{"formula": "intermetallic LaAu5", "sg": "P6/mmm", "case": "Ba incorporated on the La sublattice (Ba_La), 1 out of 6", "xc": "GGA-PBEsol", "density of states within about 0.4 eV of the Fermi energy [states/eV per atom]": 0.509}
{"formula": "W2B (ditungsten boride)", "sg": "I4/mcm", "case": "F incorporated on the B sublattice (F_B), 1 out of 8", "xc": "r²SCAN+SOC", "density of states within about 0.4 eV of the Fermi energy [states/eV per atom]": 0.557}